| compound | symmetry | theory | remark | net moment [μB per atom] | lab value |
|---|---|---|---|---|---|
| MnScO2F | Cc | BEEF-vdW | - | 0.0 | - |
| Sc₂MnCo₄Al | P4/mmm, no. 123 | r²SCAN | - | 0.0 | - |
| FeF₂ | C2/m, no. 12 | r²SCAN | - | 0.0 | FeF2 (amorphous): saturation moment per atom 1.3 μB (film, approximate; saturated at high field, below 21 K, magnetization) |
| Sr3FeMoO7 | I4mm | r2SCAN+U | - | 0.0 | - |
| Li3CoF6 | C2/m | r2SCAN+U | the magnetic order is undecided | 0.0 | - |
| LiY₂CuTe₄ | R3m, no. 160 | r²SCAN | - | 0.0 | - |
| NaCaBe₂F₇ | Pna2₁, no. 33 | r2SCAN0 | - | 0.0 | - |
| K₂PtCl₃F | Amm2, no. 38 | r²SCAN | - | 0.0 | - |
| NaSr₂RhO₆ | P2₁, no. 4 | r²SCAN | - | 0.0 | - |
| CaPt(CN)₂ | R3̄m, no. 166 | r²SCAN | - | 0.0 | - |
| La₂Pd₂Pb | P4/mbm, no. 127 | GGA-PBE | - | 0.0 | - |
| SrCaMnO4 | I4mm | r2SCAN+U | - | 0.0 | - |
| LiPd₂P | Fm3̄m, no. 225 | r²SCAN | - | 0.0 | - |
| SrGd2Al2O7 | I4/mmm | r²SCAN | - | 0.0 | - |
| HfOF₂ | Pnma, no. 62 | r2SCANh | - | 0.0 | - |
| MgNiO₂ | C2/m, no. 12 | r²SCAN | - | 0.3 | - |
| Ti₄FeP | I422, no. 97 | r²SCAN | - | 0.0 | - |
| Fe₃Br₅F₂ | P2/m, no. 10 | r2SCAN+U+rVV10 | - | 0.0 | - |
| NaScPb | Pnma, no. 62 | r²SCAN | - | 0.0 | - |
| BaCoO₃ | R3̄m, no. 166 | r²SCAN | - | 0.2 | - |
| SmMg₅Tl₃ | Amm2, no. 38 | r²SCAN | 4f moments left out | 0.0 | - |
| KHg₃ | Pm3̄n, no. 223 | r²SCAN | - | 0.0 | - |
| Ba2ZnN2 | I4/mmm | GGA-PBE | - | 0.0 | - |
| Ba3NbSb5 | P63/mcm | r²SCAN | - | 0.0 | - |
| B-V₂O₅ | C2/c, no. 15 | r²SCAN | - | 0.0 | - |
| MnCl2 | P-3m1 | GGA-PBE | - | 0.8 | - |
| MnVO₃ | Cmcm, no. 63 | PBE+U | - | 1.2 | - |
| Ti₂VRh₃As₃ | I4̄m2, no. 119 | r²SCAN | the magnetic order is undecided | 0.1 | - |
| MnFeCo₂ | P4/mmm, no. 123 | r²SCAN | - | 2.3 | - |
| Ag₂FeO₃ | C2, no. 5 | r²SCAN | - | 0.0 | - |
| CsBaBr₃ | R3c, no. 161 | HSEsol | - | 0.0 | - |
| CuBP₂Se₆ | P1, no. 1 | r2SCAN+rVV10 | - | 0.0 | - |